| crystal | system | theory | remark | result |
|---|---|---|---|---|
| alpha-quartz silicon dioxide | Ir_{Si} center, net spin 2 μB at charge -3 and 1 μB at charge -4 | HSE | the spin is unsure; an unsure charge correction; such energies were too low in their lab check | vertical photoionization energy (electron release from charge -4) 1.37 eV; vertical emission energy if radiative (hole capture at charge -4) 6.45 eV |
| Hf0.5Zr0.5O2:Y (18.8 cat%) in the monoclinic P21/c phase with compensating V_O on 4.69% of sites | stress-free, one quasi-random Hf13Zr13Y6O61 cell | LDA | - | shortest edge of the pseudocubic cell 5.140 Å; middle edge of the pseudocubic cell 5.172 Å; longest edge of the pseudocubic cell 5.271 Å |
| clean InP(110) slab | O atom (in ClMoO2; bonded to Mo, and to In of the surface; one of 2 alike) of the adsorbed product of the step MoO2Cl2 → MoO2Cl* + Cl*, coverage 0.68 per nm² | HSE06 ΔSCF on r2SCAN+rVV10 geometries | not checked against measurements; the product may have lower forms; less sure, as electrons probably drifted into a level that the hole pulls down | core-level O 1s binding-energy shift (relative to O bonded to Mo in gaseous MoO2Cl2) -2.42 eV |
| the reactant complex of the gas-phase oxidative addition NiCl2 + HCl → NiHCl3 | triplet | ωB97X-D3(BJ) | - | Cl-H distance (bond that the reaction breaks) 1.29 Å; Cl-H Mayer bond order (bond that the reaction breaks) 0.94; Ni-Cl distance (bond that the reaction forms) 2.43 Å; Ni-Cl Mayer bond order (bond that the reaction forms) 0.38; Ni-H distance (bond that the reaction forms) 2.76 Å; Ni-H Mayer bond order (bond that the reaction forms) 0.00 |
| gaseous RuBr4 | name: ruthenium tetrabromide | ωB97X-D3(BJ) | - | Hirshfeld charge on the Ru atom 0.38 e; Hirshfeld charge on each Br atom -0.10 e |
| gas-phase reaction AlEt3(PH3) → AlEt3 + PH3 | - | a collision-limit estimate on ωB97M-V//PBE0-D3(BJ) | not checked against measurements | log10 of an upper bound on the high-pressure rate constant in s⁻¹ (200 °C) 12.4 |
| α-PdCl2(110) | top Pd atom (originally bonded to 4 Cl) carrying 2 NH3, 1.55 nm² cell | r2SCAN+rVV10 | - | Bader charge of the Pd atom 0.75 e; total Bader charge of the ligands 0.49 e; outward displacement of the Pd atom 1.17 Å; length of the Pd atom's shortest bond to the surface 2.31 Å; number of the Pd atom's remaining bonds to the surface 2 |
| biaxially strained (+1.5%) clean Si(001)-(2×1) | reaction C (second layer) + Si (top layer) → C (top layer) + Si (second layer) (direct exchange between the top two layers; the two bonded atoms swap places directly, with no adatom or vacancy to help), 2.44 nm² cell | transition-state theory on rev-vdW-DF2//r2SCAN+rVV10 | not checked against measurements | log10 of the rate constant of crossing the barrier in s⁻¹ (from an intermediate, 400 °C) 1.7; log10 of the rate constant of crossing the barrier in s⁻¹ (from an intermediate, 600 °C) 4.4; log10 of the rate constant of crossing the barrier in s⁻¹ (from an intermediate, 800 °C) 6.1; log10 of the rate constant of crossing the barrier in s⁻¹ (from an intermediate, 1000 °C) 7.2 |